First-principles data

gaseous SCl⁻, singlet, anion of: sulfur monochloride
functional: ωB97X-D3(BJ)
S-Cl distance: 2.097 Å